First-principles data

DFT (r2SCAN) run on TlTiSe2 (C2/c, no. 15) finished: effective mass of electrons = 0.74 mₑ
DFT (r2SCAN) run on anticotunnite Li2O, at 16 GPa finished: effective mass of electrons = 1.01 mₑ
hybrid DFT (HSE06) run on CaY2ZrO6 (R3, no. 146) finished: effective mass of electrons = 0.63 mₑ
DFT (r2SCAN) run on Hf2ZrTiO8 (Pm), +1% uniaxial strain along [001] finished: effective mass of electrons = 1.44 mₑ
DFT-PBEsol run on B8AsP3Sb4 (C2, no. 5) finished: effective mass of electrons = 0.28 mₑ
DFT-PBEsol run on K2MgC2O6 (R-3m) finished: effective mass of electrons = 1.10 mₑ
r2SCAN+rVV10 run on Li2BaSiO4 (I-42m, no. 121), +1% biaxial strain in the (100) plane finished: effective mass of electrons = 0.52 mₑ
DFT (LDA) run on RbAlS2 (P42/m, no. 84) finished: effective mass of electrons = 0.36 mₑ
HSE06+D3 run on C22H14N2 (P21/c, no. 14), at 2 GPa finished: effective mass of electrons = 1.23 mₑ
mBEEF run on BeHg2SSe2 (Cmc21, no. 36) finished: effective mass of electrons = 0.11 mₑ
GFN1-xTB (tight binding) run on SnSi5N8 (Pm, no. 6) (remark: doubtful) finished: effective mass of electrons = 1.20 mₑ
DFT-PBEsol run on K4Au2PBi (Amm2, no. 38), -1% uniaxial strain along [100] finished: effective mass of electrons = 0.31 mₑ